Computed values

When GaP (0001) in R-3m, #166 (19.3 Å thin film) is calculated with DFT (LDA), the work function is 4.81 eV. When GaP (F-43m) is measured, the work function is 4.8 eV.